{"formula": "aluminum phosphide", "case": "(110)-oriented slab, thickness: approx. 12 Å", "xc": "HSE06@PBE", "calculated band gap [eV]": 1.9}